a-InGaZnO$_{4}$ (low density, 5.24 g/cc), O atom (bonded to 2 In and 1 Zn; 2.82 Å from the defect) at interstitial H (charge +1; as a hydroxyl; nearest metals Zn at 2.4 Å, In at 2.6 Å, In at 2.9 Å, In at 3.1 Å and Ga at 3.2 Å) | HSE06 on r²SCAN geometries (remark: such values missed their lab check; a learned potential made the glass) | C_Q (e²qQ/h) of ¹⁷O 4.72 MHz
bare MgO(100), Ti atom (bonded to 4 N, and to O of the surface) of intact adsorbed Ti(NMe2)4, coverage 0.71 per nm² | r²SCAN+rVV10 | min. Ti-N bond distance 1.96 Å | largest bond length d(Ti–N) 2.05 Å | bond length between adsorbate Ti and surface O 2.19 Å | height along the surface normal, measured from the adsorbate-free slab's topmost heavy atom 2.5 Å
gas-phase reaction WCp2H2 + H2O → WCp2H(OH) + H2 | transition-state theory on CCSD(T)//PBE0-D3(BJ) (remark: not checked against measurements; the barrier from the reactants' complex may be much higher) | log10 of the rate per molecule in s⁻¹ at a co-reactant partial pressure of 100 Pa and 200 °C -20.4 | log10 of the rate per molecule in s⁻¹ at a co-reactant partial pressure of 100 Pa and 300 °C -16.4 | log10 of the rate per molecule in s⁻¹ at a co-reactant partial pressure of 100 Pa and 400 °C -13.5
parallel bilayer of SnS2 on H-MoTe2 in AbA BcA stacking, sites labeled bottom to top, uppercase for anions and lowercase for cations, strained to the same lattice parameter | HSE06-D3(BJ) on r²SCAN+rVV10 geometries (remark: not checked against measurements) | electrostatic potential difference (vacuum above minus vacuum below) -112.5 mV
amorphous Si$_{3}$N$_{4}$ surface with 4.3 NH$_{2}$ nm⁻² and 4.3 NH nm⁻², Mo(CO)6 adsorbed on a full inhibitor layer of methanesulfonic acid (bound by MeSO3H + NH2* → CH3SO3* + NH3; 3.4 per nm²), in-plane cell area 1.16 nm² | rev-vdW-DF2//r²SCAN+rVV10 (remark: not checked against measurements; one patch of a glass that a learned potential made; the slab has a lower form) | non-dissociative adsorption energy (negative if bound) -0.52 eV
monoclinic HfO2 (space group P21/c), Ta on Hf's site next to interstitial H, charge 0, C1 symmetry, local vibrational mode: the highest of 3, mainly a stretch of Ta-H | r2SCAN | H→D isotope shift of the defect's harmonic vibrational frequency -560.0 1/cm | H/D wavenumber ratio in the harmonic approximation on deuteration of the defect 1.407
Si on an outer site of N in free-standing monolayer WSi2N4 | HSE06 (remark: such sites, shapes and spins missed their lab check) | total magnetic moment (spin only) in charge state -1 0.0 μB
amorphous Al$_{2}$O$_{3}$ surface bearing 7.2 OH groups per nm², reaction O-H* + HfCl4 → O-HfCl3* + HCl at a full inhibitor layer of aniline (bound by aniline + OH* → C6H6N* + H2O; 4.5 per nm²), less one molecule per cell,, cell footprint 1.11 nm², gas pressure set to 10 Pa | transition-state theory on r²SCAN+rVV10 (remark: not checked against measurements; a higher saddle may lie on the way; from a constrained structure, not a true saddle; one patch of a glass that a learned potential made; the slab has a lower form; with estimated vibrations) | Arrhenius activation energy referenced to the adsorbed state at 250 °C 0.96 eV | log10 of the forward prefactor in s⁻¹ at 250 °C, with the adsorbed state as the initial state 13.1 | log10(k/s⁻¹) from the adsorbed state at 250 °C 3.8 | log10 of the reaction probability per impingement at T = 250 °C -0.2